PET-MAD-S 1.6 (machine-learned potential) run on HfTiSi4 [C2/m], (001) surface, 12.8 Å film finished: surface energy σ = 1.67 J m⁻²
DFT-r2SCAN run on (101) RhPb2 surface [I4/mcm], 11.0 Å film finished: surface energy σ = 0.60 J m⁻²
DFT-PBEsol run on (010) Ta2GeTe surface [Imm2], 7.2 Å film finished: surface energy σ = 1.96 J m⁻²
DFT-PBE run on (110) RuRhAl2 surface [P4/mmm], 8.5 Å film finished: surface energy σ = 2.14 J m⁻²
PET-OMat-S (machine-learned potential) run on AgBiAsI [P3m1], (11-20) surface, 8.5 Å film finished: surface energy σ = 0.21 J m⁻²
DFT-PBE run on NiCuAl3 [P3m1], (11-20) surface, 8.2 Å film finished: surface energy σ = 1.34 J m⁻²
MACE-MPA-0 (machine-learned potential) run on (11-20) CdHg2S3 surface [P3m1], 4.2 Å film finished: surface energy σ = 0.16 J m⁻²
WC run on (001) rutile MnF2 surface, 8.3 Å film (remark: not the ground state; doubtful: it includes the strain energy of another functional's geometry) finished: surface energy σ = 0.56 J m⁻²